When orthorhombic C4 Ge4 Si6 Sn1 Zr1 [Amm2] is calculated with rSCAN, the DOS within ~0.4 eV of EF is 0.238 states/eV per atom. We ran v2-sregTM on rhombohedral manganese germanium nitride (MnGeN2) [R-3m] (remark: not the ground state) and found that its DOS within ~0.4 eV of EF is 0.274 states/eV per atom and its maximum site-projected spin moment is 2.674 μ_B. Experiment gives MnGeN2 (phase not stated) an ordered moment of 4.8 μB (for Mn, 4.2 K). We ran SCAN on Ga [R-3m] (-2.25% biaxial strain in the (0001) plane) and found that its DOS within ~0.4 eV of EF is 0.228 states/eV per atom. We ran HSE06 hybrid DFT on monoclinic Al6 Ni1 Ti1 [C2] (-1.6% [100] uniaxial strain) and found that its DOS within ~0.4 eV of EF is 0.287 states/eV per atom, its E(ε) − E(0) is 1.890 meV/atom and its axial stress under uniaxial loading (tensile positive) is -2.645 GPa. When monoclinic Al3 Cd2 Mg1 Sc6 [C2/m] (lattice parameters set to MgCd2Sc6In3 values) is calculated with DFT (PBEsol), the DOS within ~0.4 eV of EF is 0.751 states/eV per atom, the GH is 33.80 GPa, the E_VRH is 84.67 GPa, the VRH Poisson's ratio is 0.252, the speed of sound (longitudinal, polycrystalline) is 5.144 km/s and the aggregate shear-wave velocity VS is 2.960 km/s. When trigonal Cu3 Ni2 Pd4 Sn3 [P3m1] is calculated with SCAN, the DOS within ~0.4 eV of EF is 0.463 states/eV per atom. When triclinic Ge3 Ni1 Pd1 Ru2 Si1 [P1] (P1 ordering, 50% unlike pairs) is calculated with HSE06 hybrid DFT, the DOS within ~0.4 eV of EF is 0.229 states/eV per atom. We ran GAM on tetragonal La4 S7 Sb1 [P-4m2] (lattice parameters set to La4AsS7 values) and found that its DOS within ~0.4 eV of EF is 0.242 states/eV per atom. When orthorhombic Nb2 Se8 Ta1 W1 [Pmm2] is calculated with GFN1-xTB (tight binding), the DOS within ~0.4 eV of EF is 0.692 states/eV per atom. We ran HSE06 hybrid DFT on monoclinic C8 Cr3 Hf2 Ta3 [P2/m] (ε = +4.5% along [001], all other strain components zero) and found that its DOS within ~0.4 eV of EF is 0.180 states/eV per atom, its spin polarization near EF is 32.18 % and its maximum site-projected spin moment is 2.521 μ_B. We ran r2SCAN meta-GGA on Sc2In2Al3Sb7 [Cm] and found that its DOS within ~0.4 eV of EF is 0.423 states/eV per atom. We ran DFT (PBEsol) on pyrite-type iridium oxide (at 5 gigapascals) and found that its DOS within ~0.4 eV of EF is 0.603 states/eV per atom. We ran r2SCAN meta-GGA on orthorhombic S8 Ti1 V2 W1 [Pmm2] and found that its DOS within ~0.4 eV of EF is 0.345 states/eV per atom, its spin polarization near EF is 26.23 % and its maximum site-projected spin moment is 0.875 μ_B. When Ba2Au6Tl5In [Pm] is calculated with r2SCAN meta-GGA, the DOS within ~0.4 eV of EF is 0.379 states/eV per atom. We ran HSE06 hybrid DFT on trigonal Al4 Ni7 Sn1 [P-3m1] and found that its DOS within ~0.4 eV of EF is 0.329 states/eV per atom. When BaFeNiP2O8 [R3] is calculated with r2SCAN meta-GGA, the DOS within ~0.4 eV of EF is 0.346 states/eV per atom, the spin polarization near EF is -100 % and the maximum site-projected spin moment is 3.677 μ_B. When tetragonal Au1 Mg3 Rh4 [P4/mmm] is calculated with BEEF-vdW, the DOS within ~0.4 eV of EF is 0.875 states/eV per atom. When orthorhombic La2 Ni1 Sb1 [Pnma] is calculated with v2-sregTM, the DOS within ~0.4 eV of EF is 0.809 states/eV per atom. When tetragonal Fe1 Nb2 Ni9 [P4/mmm] (lattice parameters set to Zr2FeNi9 values) is calculated with SOGGA, the DOS within ~0.4 eV of EF is 1.192 states/eV per atom, the spin polarization near EF is -25.98 % and the maximum site-projected spin moment is 3.028 μ_B. We ran r2SCAN+D4 on trigonal Ba1 Lu1 O8 P2 [P-3m1] ((0001) biaxial strain, ε = +1%) and found that its DOS within ~0.4 eV of EF is 0.790 states/eV per atom, its E(ε) − E(0) is 1.554 meV/atom and its half-trace of the in-plane stress tensor (compression negative) is 1.542 GPa. We ran DFT (PBEsol) on tetragonal Au2 B2 C1 U1 [I4/mmm] and found that its DOS within ~0.4 eV of EF is 1.061 states/eV per atom and its maximum site-projected spin moment is 2.038 μ_B. When orthorhombic Al1 Ga1 In2 Sc8 [Imm2] is calculated with HSE06 hybrid DFT, the DOS within ~0.4 eV of EF is 0.861 states/eV per atom. We ran MS1 on cubic Cu3 La1 O4 [Pm-3n] and found that its DOS within ~0.4 eV of EF is 0.398 states/eV per atom. When monoclinic Hf1 S6 V1 Zr1 [Cm] (ferromagnetic (110) planes stacked antiferromagnetically) is calculated with DFT-LDA, the DOS within ~0.4 eV of EF is 0.501 states/eV per atom and the maximum site-projected spin moment is 0.771 μ_B. We ran BEEF-vdW on orthorhombic Al3 Ru4 Ti1 [Cmcm] (remark: doubtful: the average over energy may be far from the value at the Fermi level itself, and can even change the other way) and found that its DOS within ~0.4 eV of EF is 0.685 states/eV per atom. When Fe5Pb [P4/mmm] (spins alternating (110) planes) is calculated with vdW-DF, the DOS within ~0.4 eV of EF is 1.341 states/eV per atom and the maximum site-projected spin moment is 2.147 μ_B. When tetragonal Co1 Fe4 Ni1 Pt6 [P4/mmm] is calculated with HSE06 hybrid DFT, the DOS within ~0.4 eV of EF is 0.410 states/eV per atom, the spin polarization near EF is -46.51 % and the maximum site-projected spin moment is 3.457 μ_B. We ran PBEsol+D3(BJ) on orthorhombic Cd2 Ge1 Se4 [Aem2] and found that its DOS within ~0.4 eV of EF is 0.104 states/eV per atom. When Ir12Co2Ni [I4/m] (+1.6% biaxial strain in the (001) plane) is calculated with r2SCAN meta-GGA, the DOS within ~0.4 eV of EF is 0.969 states/eV per atom, the spin polarization near EF is -9.71 % and the maximum site-projected spin moment is 2.014 μ_B. We ran DFT (PBEsol) on monoclinic Al1 O4 W1 [C2/m] and found that its DOS within ~0.4 eV of EF is 0.398 states/eV per atom and its ΔE relative to the P21/c configuration is 22.12 meV/atom. When SrCu2PF8 [P-1] is calculated with r2SCAN meta-GGA, the DOS within ~0.4 eV of EF is 0.309 states/eV per atom. When Al4PNSb2 [I-42m] is calculated with r2SCAN meta-GGA, the DOS within ~0.4 eV of EF is 0.100 states/eV per atom.